First-principles data

Q: What does a hydrogen-like model (on r2SCAN's band mass) give for an Ag interstitial (Ag_i) in CuIn2AsS2 [#119] (remark: a hydrogen-like estimate)?
A: The defect's donor level, below the conduction-band bottom is 0.01 eV and the defect's deepest level, from the nearer band edge is 0.01 eV.

Q: What does r2SCAN, against HSE06's band edges give for a F interstitial (F_i) in Y3AlO6 [#36]?
A: The defect's donor level, below the conduction-band bottom is 4.64 eV and the defect's acceptor level, above the valence-band top is 1.43 eV.

Task: estimate the r2SCAN, against HSE06's band edges result for interstitial Zn in α-Y2Si2O7 [P-1].
Answer: defect's donor level, below the conduction-band bottom 1.89 eV, defect's acceptor level, above the valence-band top 5.24 eV and defect's deepest level, from the nearer band edge 1.89 eV

Task: estimate the r2SCAN, against HSE06's band edges result for a Cl interstitial (Cl_i) in ordered Cd0.25Zn0.75Se [#215].
Answer: defect's donor level, below the conduction-band bottom 0.79 eV, defect's acceptor level, above the valence-band top 1.31 eV and defect's deepest level, from the nearer band edge 0.79 eV

Q: What does r2SCAN, against HSE06's band edges give for Pb on Y's site in YSc3O6 [Ia-3]?
A: The defect's donor level, below the conduction-band bottom is 2.57 eV, the defect's acceptor level, above the valence-band top is 2.84 eV and the defect's deepest level, from the nearer band edge is 2.57 eV.

Task: estimate the r2SCAN, against HSE06's band edges result for a Se interstitial (Se_i) in Ba3Sc4O9 [#166].
Answer: defect's donor level, below the conduction-band bottom 3.36 eV, defect's acceptor level, above the valence-band top 2.78 eV and defect's deepest level, from the nearer band edge 2.18 eV

Task: estimate the r2SCAN+rVV10, against HSE06's band edges result for a Hf-for-Cd substitution (HfCd) in ordered Cd0.2Zn0.8Te0.8Se0.2 [#44].
Answer: defect's donor level, below the conduction-band bottom 0.34 eV and defect's deepest level, from the nearer band edge 1.00 eV

Task: estimate the a hydrogen-like model (on r2SCAN+rVV10's band mass) result for an Ag interstitial (Ag_i) in In2AlSb3 [#119] (remark: a hydrogen-like estimate).
Answer: defect's donor level, below the conduction-band bottom 0.00 eV and defect's deepest level, from the nearer band edge 0.00 eV

Q: What does r2SCAN, against HSE06's band edges give for a C interstitial (C_i) in ZnHfN2 [#156]?
A: The defect's donor level, below the conduction-band bottom is 1.47 eV, the defect's acceptor level, above the valence-band top is 1.88 eV and the defect's deepest level, from the nearer band edge is 1.47 eV.

Task: estimate the r2SCAN+rVV10, against HSE06's band edges result for a Ga interstitial (Ga_i) in Ag2HgSiTe2Se2 [#5].
Answer: defect's donor level, below the conduction-band bottom 0.15 eV, defect's acceptor level, above the valence-band top 0.85 eV and defect's deepest level, from the nearer band edge 0.30 eV

Task: estimate the r2SCAN, against HSE06's band edges result for a H interstitial (H_i) in Y2O2(O2) [#12].
Answer: defect's donor level, below the conduction-band bottom 3.69 eV, defect's deepest level, from the nearer band edge 2.05 eV, defect's acceptor level, above the valence-band top 2.05 eV and formation energy of interstitial H⁺ at the valence-band top, from H2 gas -1.24 eV

Task: estimate the r2SCAN, against HSE06's band edges result for a Bi-for-Sn substitution (BiSn) in ordered BeSn0.5Ge0.5As2 [#82].
Answer: defect's donor level, below the conduction-band bottom 0.73 eV, defect's acceptor level, above the valence-band top 1.02 eV and defect's deepest level, from the nearer band edge 0.58 eV